Calculated properties

With r2SCAN, we obtain for tetragonal BaMgIrIn₂ (No. 123) a mean atoms-in-molecules (AIM) basin volume for Ba of 31.0 Å^3, a mean atoms-in-molecules (AIM) basin volume for Mg of 10.1 Å^3, a mean atoms-in-molecules (AIM) basin volume for Ir of 37.8 Å^3 and a mean atoms-in-molecules (AIM) basin volume for In of 29.3 Å^3.

With r2SCAN, we obtain for La3CoGe3 (C2/m) a mean atoms-in-molecules (AIM) basin volume for La of 24.9 Å^3, a mean atoms-in-molecules (AIM) basin volume for Co of 16.6 Å^3 and a mean atoms-in-molecules (AIM) basin volume for Ge of 26.7 Å^3.